DFT results

Within ωB97M-V//ωB97X-D3(BJ), gaseous GaF3(SMe2) (name: (dimethyl sulfide)trifluorogallium) (remark: not checked against measurements) is found to have a vertical ionization energy of 11.07 eV, an adiabatic ionization energy (cation is a weakly bound complex of fragments) of 9.56 eV and an adiabatic electron affinity for forming the anion as weakly bound fragments of 1.12 eV.
Within PBEsol on HSE06 geometries, Ni(Si) in diamond cubic Si (charge -1, spin 1/2, about Cs symmetry, nucleus: Si with 4 Si at 2.36 Å, 5.98 Å from the atom with the most spin, mean of 2 alike) (remark: not the lowest state that a search found; the ground state is unsure) is found to have a site spin magnetisation (Voronoi-cell integration) of 0.028 electrons.